DFT results

We ran r2SCAN with spin–orbit coupling on HgCdTeS (R3m) (remark: The undoped crystal's own electrons and holes change the coefficient by 10 μV/K or more up to 10¹⁹ per cm³ at 300 K, up to 10¹⁹ at 600 K and up to 10²⁰ at 900 K, and the second set's often at heavier doping and lower temperature too. Those values, of which some even have their sign reversed, hang on the gap, and on giving electrons and holes the same relaxation time. r2SCAN can close a real gap. HSE06 gives these bands a gap of 0.04 eV) and found that its Seebeck coefficient at zero doping and 300 K with 1/τ(E) ∝ DOS(E) is -47 uV/K, its Seebeck coefficient at zero doping and 600 K with 1/τ(E) ∝ DOS(E) is -85 uV/K and its Seebeck coefficient at zero doping and 900 K with 1/τ(E) ∝ DOS(E) is -87 uV/K.
When BiS2 (P21, no. 4) is calculated with r2SCAN with spin–orbit coupling (remark: The undoped crystal's own electrons and holes change the coefficient by 10 μV/K or more up to 10¹⁸ per cm³ at 600 K and up to 10¹⁹ at 900 K, and the second set's often at heavier doping and lower temperature too. Those values, of which some even have their sign reversed, hang on the gap, and on giving electrons and holes the same relaxation time. r2SCAN usually makes a gap too narrow. HSE06 gives these bands a gap of 0.96 eV), the Seebeck coefficient at zero doping and 600 K with 1/τ(E) ∝ DOS(E) is -546 uV/K and the Seebeck coefficient at zero doping and 900 K with 1/τ(E) ∝ DOS(E) is -373 uV/K.